With vdW-DF2, we obtain for a sheet of 3R-MoS2 in R3m (2 layers) an electron effective mass m* of 0.51 m0.
Calculations on an atomically thin sheet of WSSe in #160 (2-layer-thick film) with SevenNet-l3i5+D3(BJ) (machine-learned potential) yield an energy of cleavage of 0.61 J m-2.
As measured, bulk Ga2O3 (β, C2/m) has an optical gap of 4.7 eV (single crystal, (100) face, UV transmission). With PBE, we obtain for the (100) face of β-gallia (d$_{slab}$ = 6.0 Å) a computed electronic band gap of 2.22 eV.
With PBEsol, we obtain for an atomically thin sheet of SnSTe an a-axis length of 3.813 Å, an average nearest-neighbor distance of 2.713 Å, a distance between the outermost atomic planes of 3.309 Å and a mean separation ⟨d⟩ between tellurium and its 3 closest neighbors of 2.903 Å.
With GFN1-xTB (tight binding), we obtain for ordered PbS$_{0.125}$Se$_{0.375}$Te$_{0.5}$ in #12 a G$_H$ of 49.20 GPa, a VRH Young's modulus of 126.6 GPa and a Voigt-Reuss-Hill Poisson ratio ν$_{VRH}$ of 0.286.
With PBE, we obtain for NiCo$_3$Rh in #44 (remark: doubtful: it includes the strain energy of another functional's geometry) a ΔH$_{mix}$ relative to RhCo$_4$ (Immm) and RhNi$_4$ (Immm) of -6.618 meV/atom.
Calculations on InBPSb in #156 with PET-OMat-S+D3(BJ) (machine-learned potential) yield an elastic tensor component C$_{44}$ of 30.79 GPa, a Voigt-Reuss-Hill Poisson ratio ν$_{VRH}$ of 0.257, an empirically predicted hardness H$_V$ of 6.249 GPa, a polycrystalline longitudinal elastic wave velocity v$_l$ of 4.859 km s⁻¹, a transverse wave speed c$_T$ in a polycrystalline solid of 2.778 km s⁻¹ and a Debye temperature (elastic) of 330.3 K.
Calculations on WMo$_2$NbS$_3$Se$_5$ in #6 with PBE+D3(BJ) yield a computed electronic band gap of 0.00 eV.
With rev-vdW-DF2, we obtain for an atomically thin sheet of W$_3$SeS$_5$ (remark: doubtful: the cell and its end members may not have kept one structure) a mixing energy relative to isostructural WS$_2$ and WSe$_2$ sheets of 0.036 meV/atom.
With r2SCAN, we obtain for Hf2CoNi3Si4 in C222 a density of states within about 0.4 eV of the Fermi energy of 0.435 states/eV per atom, a spin polarization near E$_F$ of -0.91 % and a largest single-site spin moment (m$_{max}$) of 0.976 Bohr magnetons.
With SCAN, we obtain for CuInSnGeO6 in R3 (remark: doubtful: it includes the strain energy of another functional's geometry) a formation enthalpy of -1.56 eV atom⁻¹.
Calculations on the (010) face of Al$_3$PAs$_2$ in #44 (d$_{slab}$ = 18.0 Å) with LAK (remark: doubtful: it includes the strain energy of another functional's geometry) yield a specific surface energy of 0.90 J m-2.
Calculations on the (100) surface of KCdSb in P4/nmm (4.8 Å film) with PBEsol yield an IP of 2.94 eV.
With LDA, we obtain for the (0001) face of MnNb$_2$ in #164 (d$_{slab}$ = 11.4 Å) (remark: doubtful: it includes the strain energy of another functional's geometry) a specific surface energy of 2.66 J m-2.
Calculations on ordered Pt$_2$Ge$_{0.5}$Si$_{0.5}$ in #12 with PBEsol yield a density of states within about 0.4 eV of the Fermi energy of 0.278 states/eV per atom.
Calculations on an atomically thin sheet of SnTaZrSe$_5$S with LDA yield a density of states within about 0.4 eV of the Fermi energy of 0.302 states/eV per atom.
With LDA, we obtain for MgCd2Zn3Se6 in P31m a mass density of 5.314 g/cm^3, an average nearest-neighbor distance of 2.455 Å, an a-axis length of 7.021 Å, a c lattice constant of 6.728 Å, a mean separation ⟨d⟩ between magnesium and its 4 closest neighbors of 2.508 Å and a mean separation ⟨d⟩ between cadmium and its 4 closest neighbors of 2.574 Å.
With SevenNet-l3i5 (machine-learned potential), we obtain for the (100) surface of VTaO4 in Cmmm (13.2 Å film) a specific surface energy of 1.18 J m-2.
Calculations on the (11-20) face of ordered Ga$_{0.5}$Al$_{0.5}$BN$_2$ in #156 (d$_{slab}$ = 5.7 Å) with PBE0@PBE yield a CBM depth below vacuum of 2.26 eV.
With PBE+D3(BJ), we obtain for TaNbSe2Te2 in P-6m2 an a-axis length of 3.509 Å and a c lattice constant of 13.10 Å.
With PBEsol, we obtain for the (111) face of L12 FeNi$_3$ in #221 (d$_{slab}$ = 4.0 Å) a net spin moment of 1.18 μ_B/atom.
Calculations on the (100) surface of YFeNiSi2 in I-4m2 (3.8 Å film) with PBEsol (remark: doubtful) yield a density of states within about 0.2 eV of the Fermi energy of 0.857 states/eV per atom.
Calculations on a neutral Re vacancy (site 3 of 4) in MgHfRe2Fe2 in Pm (36-atom cell, from the pure elements) with SevenNet-0 (machine-learned potential) yield an E$_{form}$ of 1.81 eV.
Calculations on a (010) thin film of ordered Sn$_{0.5}$Si$_{0.5}$O$_2$ (~10 Å thick ({110} of the parent tetragonal lattice)) with PBEsol yield a computed electronic band gap of 1.20 eV.
With PBEsol+D3(BJ), we obtain for the (11-20) face of ordered Mg$_{0.5}$Zn$_{0.5}$S$_{0.5}$Se$_{0.5}$ in #156 (d$_{slab}$ = 4.1 Å) (remark: doubtful: it includes the strain energy of another functional's geometry) a specific surface energy of 0.69 J m-2.
With SCAN, we obtain for the (10-10) face of Fe2P-type Pt$_2$Ge (d$_{slab}$ = 17.6 Å) (remark: doubtful: it includes the strain energy of another functional's geometry) a specific surface energy of 1.57 J m-2.
Calculations on Al substituting for Si (next to 3 Pb and 1 Si) in PbSi3 in R3m (1 in 21) with revTPSS yield a density of states within about 0.4 eV of the Fermi energy of 0.173 states/eV per atom.
Calculations on the point defect Va$_{\mathrm{Li}}$[0] (site 1 of 2) in NiFeLi$_2$O$_4$ in #119 (32-site supercell) with PBE yield a largest single-site spin moment (m$_{max}$) of 2.719 Bohr magnetons.
With PBE, we obtain for a (001) thin film of calcium monosilicide (about 10 Å thick, with barium in place of the outermost calcium) a work function of 2.17 eV.
With PET-OMat-S (machine-learned potential), we obtain for GaZnHf in #189 a V/N of 17.2 Å³ per atom.
As measured, the (110) surface of InP (F-43m) has an ionisation energy of 5.69 eV ((110) face, photothreshold). Calculations on the (110) face of cubic indium(III) phosphide in #216 (d$_{slab}$ = 22.9 Å) with PBE yield an IP of 5.16 eV.
Experiment gives CdTe (zinc blende, F-43m) an electron affinity of 4.28 eV (300 K). With r2SCAN, we obtain for the (10-10) surface of wurtzite CdTe in P63mc (12.1 Å film) a CBM depth below vacuum of 3.87 eV.